First-principles data

compound	symmetry	theory	strain at the best simple match to SrTiO3(111) that keeps its symmetry [%]
PdAlO2	R-3m	r²SCAN	2.4
Pd4Al9O16	P-3m1	r²SCAN	2.1
K3W4O12	Im-3m	r²SCAN	0.4
In3Hf4O12	R3	r²SCAN	0.3